DFT results

When Cl on N's site beside Cl on N's site in free-standing monolayer h-BN is calculated with r²SCAN+rVV10, the most stable charge state for E_F at midgap is 0.00 e. We ran HSE06 ΔSCF on an O atom (bonded to 2 Si at 1.63 to 1.70 Å with an angle of 148°; 2.2 Å from the defect's centre; 1.8 Å into the Si from the interface) at a Si vacancy (charge 0; 2.1 Å into the Si from the interface) in a stack of SiO₂/Si(001) under 1.5% biaxial tension (remark: atoms' shifts narrowly missed their lab check; one small model of the interface; atoms move off their sites) and found that its E_B(O 1s, with defect) − E_B(O 1s, same atom without defect) is -0.54 eV. When the reaction Y(tfac)2* + Htfac(g) → Y(tfac)3* + H* (on O) (tfac = trifluoroacetylacetonate) at a top Y atom (originally bonded to 5 O) on clean Y₂O₃(111) surface of the bixbyite phase (lateral cell area of 1.94 nm²) is calculated with RPBE//r²SCAN+rVV10 (remark: not checked against measurements; a state may be metastable), the ΔE_rxn for the ligand-uptake step is -0.24 eV. We ran RPBE on r²SCAN geometries on Si diffusion via vacancies in MoP (molybdenum monophosphide) (space group P6̄m2, No. 187) (occupying the P lattice site, associated with a missing P atom) (remark: not checked against measurements; activation energies built on it missed their lab check) and found that its barrier to migration parallel to the (001) plane is 1.83 eV, its upper bound on the migration barrier for three-dimensional diffusion is 4.07 eV and its highest saddle-point energy for solute jumps, relative to the most stable solute–vacancy pair is 1.49 eV. When α-In₂Se₃-type AlGaSSe₂ monolayer, atomic planes Se/Al/S/Ga/Se from bottom to top (relative to the polar form with its fourfold metal at the bottom, polarity-reversed form, own relaxed lattice) is calculated with r²SCAN+rVV10 (remark: not checked against measurements; the polar form has no barrier to reversal), the ΔE relative to the polar phase is -309.14 meV per 5-atom cell. We ran r²SCAN on HSE06 geometries on Sn on the Si site next to S on the O site in α-quartz silicon(IV) oxide (charge +1, spin 1/2, about C1 symmetry, nucleus: O with 2 Si at 1.62 to 1.63 Å, 3.02 Å from the atom with the most spin) and found that its oxygen-17 quadrupole coupling constant (QCC) is -4.97 MHz and its ∫(ρ↑ − ρ↓) dV over the atom's Voronoi cell is 0.042 electrons. When a free-standing 3.11 nm thick (0001) film of Pt2Al3 (space group P-3m1) (30 atomic layers, both faces Al-terminated and cut 0.97 Å above the next Pt layer) is calculated with RPBE on rescaled r²SCAN geometries (remark: this method missed its lab check on elements' work functions), the WF is 4.16 eV. When near-interfacial O_i defect in an a-HfO₂/a-InGaZnO₄ stack (a-InGaZnO₄, 6.9 Å from interface 2, neighbours 1 In + 1 O + 1 Zn at q = 0, 1 Ga + 3 Zn at q = -2) is calculated with TASK (remark: one site in one model; a metastable level in HSE06; includes a wider rearrangement of the stack; the same calculation in HSE06 missed its lab check), the 0/-1 trap level above the valence band edge of amorphous InGaZnO₄ is 1.35 eV. When SiH₂I₂/Si-terminated TaSi₂(101̄2) with an Br precoverage of 7.9 nm⁻² (simulation cell of 1.53 nm² in the surface plane) is calculated with r²SCAN+rVV10//rev-vdW-DF2 (remark: the same calculation in rev-vdW-DF2 missed its lab check on clean surfaces; the surface itself rearranges; an adsorbed state may be short-lived; it may split as it lands; the layer has a lower arrangement that the search missed; may include a further rebuilding of the surface), the chemisorption or physisorption energy (negative if bound) is -0.46 eV. We ran r²SCAN on HSE06 geometries on Ti on the Ga site next to Li on the Ga site in beta-gallium sesquioxide (charge +1, spin 1, on the Ga site with 4 O at a mean 1.84 Å and the Ga site with 6 O at a mean 2.00 Å, about C1 symmetry, nucleus: Li with 4 O at 1.84 to 1.95 Å, part of the defect, 1.93 Å from the atom with the most spin) and found that its ⁷Li isotropic hyperfine coupling constant is -2.71 MHz, its ⁷Li dipolar hyperfine coupling T (A∥ = a_iso + 2T) is -1.06 MHz, its C_Q(⁷Li) is 0.15 MHz and its ∫(ρ↑ − ρ↓) dV over the atom's Voronoi cell is -0.007 electrons. When one Cl atom on suspended 1H-MoS₂ monolayer with a closest-spaced top–bottom pair of S vacancies (at the top of the permeation barrier) is calculated with RPBE-D3(0) on r²SCAN+rVV10 geometries (remark: bonds of the sheet break open), the total spin magnetic moment is 1 Bohr magnetons, the magnitude of the strongest oppositely oriented atomic moment, PAW-sphere integration is 0.40 Bohr magnetons and the max. local moment magnitude (PAW sphere) is 0.59 Bohr magnetons. When an O atom (bonded to 2 In and 3 Zn at 2.04 to 2.52 Å) in amorphous In-Zn mixed oxide with a molar In-to-Zn ratio of 1:5 (pristine, quenched model 5) is calculated with r²SCAN (remark: such values missed their lab check; a learned potential made the glass), the NQCC C_Q for ¹⁷O is -0.98 MHz and the quadrupolar asymmetry parameter η_Q is 0.72. We ran GGA-PBEsol on randomly placed Co atoms on Al sites in Al (aluminium) (space group Fm3̄m, No. 225) (2.9 for every 100 sites of the host lattice, starting from ferromagnetic order) and found that its approx. Al share of PDOS(E_F) is 73 % and its approx. Co share of PDOS(E_F) is 27 %. We ran r²SCAN+rVV10 on SnCl4 adsorbed on Si(111), with one H on each top Si atom (coverage 0.87 per nm², intact) and found that its E_def(surface) is 0.00 eV, its adsorbate distortion energy is 0.00 eV, its E_int between the deformed adsorbate and surface is -0.31 eV, its non-local van der Waals contribution to the adsorption energy is -0.25 eV, its zero-point energy change upon adsorption (ΔZPE) is 0.01 eV and its highest adsorbate harmonic frequency is 396 cm⁻¹. When an O vacancy next to Hf on the La site in hexagonal lanthanum sesquioxide (space group P3̄m1, No. 164) (charge 0, spin 1/2, on the O site with 4 La at a mean 2.39 Å, about Cs symmetry, nucleus: La with 6 O at 2.34 to 2.76 Å, 3.86 Å from the atom with the most spin) is calculated with r²SCAN on HSE06 geometries (remark: this charge is never the stable one), the ∫(ρ↑ − ρ↓) dV over the atom's Voronoi cell is 0.121 electrons. We ran ωB97M-V//ωB97X-D3(BJ) on Sn(CH₃)₄ + N₂H₄ → Sn(NH₂NH)(CH₃)₃ + CH₄ (gas-phase protonolysis) (remark: this method missed its lab check on activation energies) and found that its ΔH‡ (298 K, singlet path, vs. separated reactants) is 165.8 kJ mol⁻¹.